{"formula": "Yb3Co intermetallic", "sg": "Pnma", "case": "(100) surface plane, 3.6-Å-thick slab", "xc": "r²SCAN", "remark": "doubtful", "specific surface energy [J/m²]": 0.8}
{"formula": "Ru2CuO6 (ruthenium copper oxide)", "sg": "P4_2/mnm", "case": "(100) surface plane, 6.7-Å-thick slab", "xc": "HSE06", "remark": "doubtful: it includes the strain energy of another functional's geometry", "specific surface energy [J/m²]": 0.9}
{"formula": "Ca5Mg4Y intermetallic", "sg": "P4/mmm", "case": "(110) surface plane, 5.5-Å-thick slab", "xc": "PET-OMat-S (machine-learned potential)", "specific surface energy [J/m²]": 0.5}
{"formula": "InGa4NAs4", "sg": "R3m", "case": "(11-20) surface, 3.9 Å film", "xc": "PBEsol", "specific surface energy [J/m²]": 0.5}
{"formula": "MoNi2", "sg": "P6/mmm", "case": "(10-10) surface, 10.5 Å film", "xc": "EAM (force field)", "specific surface energy [J/m²]": 1.8}
{"formula": "Ti2GeO6", "sg": "P4_2/mnm", "case": "(001) surface plane, 17.6-Å-thick slab", "xc": "r2SCAN+D3(BJ)-ATM", "specific surface energy [J/m²]": 2.2}
{"formula": "AgAl3 intermetallic", "sg": "P4/nmm", "case": "(100) surface plane, 8.6-Å-thick slab", "xc": "LDA", "remark": "doubtful: it includes the strain energy of another functional's geometry", "specific surface energy [J/m²]": 1.1}
{"formula": "Mg2PtSn", "sg": "P63/mmc", "case": "(0001) surface, 12.6 Å film", "xc": "rMS-RPBEl", "remark": "doubtful: it includes the strain energy of another functional's geometry", "specific surface energy [J/m²]": 0.9}
{"formula": "Ni2AgSn4 intermetallic", "sg": "R-3m", "case": "(10-11) surface plane, 10.9-Å-thick slab", "xc": "BEEF-vdW", "remark": "doubtful: it includes the strain energy of another functional's geometry", "specific surface energy [J/m²]": 0.7}
{"formula": "TlSe-type InGaTe2", "case": "(100) surface plane, 16.5-Å-thick slab", "xc": "PBEsol", "specific surface energy [J/m²]": 0.2}
{"formula": "Cs2PtF6 (cesium platinum fluoride)", "sg": "P-3m1", "case": "(11-20) surface plane, 9.3-Å-thick slab", "xc": "HSE06", "specific surface energy [J/m²]": 0.3}
{"formula": "Ni5In intermetallic", "sg": "Cmmm", "case": "(100) surface plane, 3.6-Å-thick slab", "xc": "PET-OMat-S (machine-learned potential)", "specific surface energy [J/m²]": 1.7}
{"formula": "CoPt2Ni intermetallic", "sg": "Pmm2", "case": "(110) surface plane, 4.3-Å-thick slab", "xc": "PET-OMat-S (machine-learned potential)", "specific surface energy [J/m²]": 1.7}
{"formula": "SrY2F8 (strontium yttrium fluoride)", "sg": "C2", "case": "(001) surface plane, 10.3-Å-thick slab", "xc": "HSE06", "specific surface energy [J/m²]": 0.4}
{"formula": "Co3PtCu3", "sg": "R3m", "case": "(11-20) surface, 3.8 Å film", "xc": "EAM (force field)", "specific surface energy [J/m²]": 2.2}
{"formula": "Fe6Pt5Ni", "sg": "Immm", "case": "(001) surface, 11.2 Å film", "xc": "EAM (force field)", "specific surface energy [J/m²]": 2.7}
{"formula": "La2Rh2Au intermetallic", "sg": "Cmmm", "case": "(110) surface plane, 11.4-Å-thick slab", "xc": "MACE-MPA-0 (machine-learned potential)", "specific surface energy [J/m²]": 1.0}
{"formula": "PdTl2 intermetallic", "sg": "I4/mcm", "case": "(101) surface plane, 10.9-Å-thick slab", "xc": "SG4", "remark": "doubtful: it includes the strain energy of another functional's geometry", "specific surface energy [J/m²]": 0.6}
{"formula": "CoPtNiAl intermetallic", "sg": "R3m", "case": "(11-20) surface plane, 4.0-Å-thick slab", "xc": "PBEsol+SOC", "specific surface energy [J/m²]": 2.0}
{"formula": "NiCu3", "sg": "I4/mmm", "case": "(100) surface, 8.9 Å film", "xc": "r2SCAN-L", "remark": "doubtful: it includes the strain energy of another functional's geometry", "specific surface energy [J/m²]": 1.8}
{"formula": "Sc5Fe intermetallic", "sg": "C2/m", "case": "(100) surface plane, 15.3-Å-thick slab", "xc": "r2SCAN+rVV10", "specific surface energy [J/m²]": 1.2}
{"formula": "ScZrZn2", "sg": "Cmcm", "case": "(010) surface, 14.0 Å film", "xc": "PBEsol", "specific surface energy [J/m²]": 1.6}
{"formula": "Ge3Te4", "sg": "C2/m", "case": "(010) surface, 9.9 Å film", "xc": "r²SCAN", "remark": "doubtful: the cells may differ in a second way, such as a distortion that only some of them made, so their differences needn't come from the stated change", "specific surface energy [J/m²]": 0.2}
{"formula": "NaCl-type NpAs", "case": "(001) surface plane, 5.7-Å-thick slab", "xc": "PBEsol+SOC", "specific surface energy [J/m²]": 1.1}
{"formula": "ZnO", "sg": "Pnma", "case": "(100) surface, 19.8 Å film", "xc": "r2SCAN-L", "remark": "doubtful: it includes the strain energy of another functional's geometry", "specific surface energy [J/m²]": 0.8}
{"formula": "YFeF6", "sg": "C2/m", "case": "(100) surface, 5.2 Å film", "xc": "HISS", "remark": "doubtful: it includes the strain energy of another functional's geometry", "specific surface energy [J/m²]": 0.8}
{"formula": "HfGe2BiO8", "sg": "I-4m2", "case": "(100) surface plane, 3.4-Å-thick slab", "xc": "r²SCAN", "specific surface energy [J/m²]": 0.9}
{"formula": "Hf3Ti2C5", "sg": "Immm", "case": "(010) surface, 9.0 Å film", "xc": "PBEsol", "specific surface energy [J/m²]": 1.9}
{"formula": "FeSeS", "sg": "P2_13", "case": "(001) surface plane, 8.3-Å-thick slab", "xc": "LDA", "remark": "doubtful: it includes the strain energy of another functional's geometry", "specific surface energy [J/m²]": 1.4}
{"formula": "IrSbP", "sg": "P2_1/c", "case": "(001) surface plane, 11.5-Å-thick slab", "xc": "HSE06", "remark": "doubtful: it includes the strain energy of another functional's geometry", "specific surface energy [J/m²]": 1.5}
{"formula": "Pt6Ni2Al intermetallic", "sg": "C2/m", "case": "(100) surface plane, 8.1-Å-thick slab", "xc": "PET-OMat-S (machine-learned potential)", "specific surface energy [J/m²]": 2.0}
{"formula": "Ti2NbIn intermetallic", "sg": "Fm-3m", "case": "(110) surface plane, 11.6-Å-thick slab", "xc": "vdW-DF-cx", "remark": "doubtful: it includes the strain energy of another functional's geometry", "specific surface energy [J/m²]": 2.1}